{"formula": "monoclinic zirconia", "sg": "P2_1/c, monoclinic", "case": "Cl-Sr pair (ClO–SrZr), charge -2, spin 1/2, on the O site with 3 Zr at a mean 2.09 Å, about C1 symmetry, nucleus: O with 4 Zr at 2.11 to 2.40 Å, 2.14 Å from the atom with the most spin", "xc": "PBEsol on HSE06 geometries", "Fermi contact hyperfine coupling a_iso of ¹⁷O [MHz]": 2.94, "anisotropic ¹⁷O hyperfine coupling constant b (A∥ = a + 2b) [MHz]": -4.93, "¹⁷O NQCC [MHz]": 0.55, "integrated spin magnetization in the atom's Voronoi volume [electrons]": 0.061}
{"formula": "ordered Hf0.5Zr0.5O2", "sg": "Pc, monoclinic", "case": "Si-W pair (SiHf–WHf), polar orthorhombic phase, Hf and Zr in alternate (001) planes, charge +1, spin 1/2, about C1 symmetry, nucleus: O with 1 W at 2.08 Å and 2 Zr at 2.11 to 2.17 Å, 2.08 Å from the atom with the most spin", "xc": "r²SCAN on HSE06 geometries", "remark": "in a test radical the isotropic part was over 25% off the all-electron value", "Fermi contact hyperfine coupling a_iso of ¹⁷O [MHz]": -5.19, "anisotropic ¹⁷O hyperfine coupling constant b (A∥ = a + 2b) [MHz]": -5.46}
{"formula": "monoclinic gallium oxide", "case": "Be-Li pair (BeGa–LiGa), charge -2, spin 1/2, on the Ga site with 4 O at a mean 1.84 Å and the Ga site with 6 O at a mean 2.00 Å, about C1 symmetry, nucleus: O with 3 Ga at 1.86 to 1.95 Å, 2.67 Å from the atom with the most spin", "xc": "DD-PBE0 on HSE06 geometries", "Fermi contact hyperfine coupling a_iso of ¹⁷O [MHz]": -14.0, "anisotropic ¹⁷O hyperfine coupling constant b (A∥ = a + 2b) [MHz]": -10.0, "¹⁷O NQCC [MHz]": 5.27, "integrated spin magnetization in the atom's Voronoi volume [electrons]": 0.054}
{"formula": "magnesium oxide", "case": "Ga-Ti pair (GaMg–TiMg), charge -1, spin 1, about C2v symmetry, nucleus: O with 5 Mg at 2.03 to 2.11 Å and 1 Ti at 2.20 Å, 2.2 Å from the atom with the most spin, mean of 2 alike", "xc": "DD-PBE0 on HSE06 geometries", "Fermi contact hyperfine coupling a_iso of ¹⁷O [MHz]": 0.43, "anisotropic ¹⁷O hyperfine coupling constant b (A∥ = a + 2b) [MHz]": 1.80, "¹⁷O NQCC [MHz]": -0.41, "integrated spin magnetization in the atom's Voronoi volume [electrons]": 0.057}
{"formula": "sapphire (alumina)", "case": "Co at an interstitial site (Co_i), charge 0, spin 1/2, about C1 symmetry, nucleus: O with 4 Al at 1.82 to 2.22 Å and 1 Co at 1.97 Å, 1.97 Å from the atom with the most spin", "xc": "DFT-HSE06", "remark": "this charge is never the stable one", "Fermi contact hyperfine coupling a_iso of ¹⁷O [MHz]": -0.66, "anisotropic ¹⁷O hyperfine coupling constant b (A∥ = a + 2b) [MHz]": -4.46, "¹⁷O NQCC [MHz]": 0.95, "quadrupolar asymmetry parameter ηQ": 0.41, "integrated spin magnetization in the atom's Voronoi volume [electrons]": 0.007, "p-orbital spin population in the atom's PAW sphere [electrons]": 0.004}
{"formula": "monoclinic HfO2", "sg": "P21/c", "case": "Ca on Hf's site next to interstitial Cu, charge 0, spin 1/2, about C1 symmetry, nucleus: O with 1 Cu at 1.90 Å, 2 Hf at 2.06 to 2.14 Å and 1 Ca at 2.33 Å, 1.9 Å from the atom with the most spin", "xc": "DD-PBE0 on HSE06 geometries", "Fermi contact hyperfine coupling a_iso of ¹⁷O [MHz]": -43.3, "anisotropic ¹⁷O hyperfine coupling constant b (A∥ = a + 2b) [MHz]": -15.2, "¹⁷O NQCC [MHz]": -3.76, "integrated spin magnetization in the atom's Voronoi volume [electrons]": 0.086}
{"formula": "rutile germanium dioxide", "case": "Cu incorporated on the Ge sublattice (CuGe), charge -2, spin 1/2, about C2h symmetry, nucleus: O with 2 Ge at 1.79 Å and 1 Cu at 2.05 Å, 2.05 Å from the atom with the most spin, mean of 2 alike", "xc": "DD-PBE0 on HSE06 geometries", "Fermi contact hyperfine coupling a_iso of ¹⁷O [MHz]": -2.32, "anisotropic ¹⁷O hyperfine coupling constant b (A∥ = a + 2b) [MHz]": -1.72, "¹⁷O NQCC [MHz]": 6.96, "integrated spin magnetization in the atom's Voronoi volume [electrons]": 0.002}
{"formula": "rutile tin dioxide", "sg": "P4_2/mnm, tetragonal", "case": "Cr incorporated on the Sn sublattice (CrSn), charge 0, spin 1, about D2h symmetry, nucleus: O with 1 Cr at 1.93 Å and 2 Sn at 2.11 Å, 1.93 Å from the atom with the most spin, mean of 2 alike", "xc": "DFT-HSE06", "Fermi contact hyperfine coupling a_iso of ¹⁷O [MHz]": 5.27, "anisotropic ¹⁷O hyperfine coupling constant b (A∥ = a + 2b) [MHz]": 3.05, "¹⁷O NQCC [MHz]": 4.82, "quadrupolar asymmetry parameter ηQ": 0.34, "integrated spin magnetization in the atom's Voronoi volume [electrons]": -0.045, "PAW-sphere s spin population of the atom [electrons]": -0.002}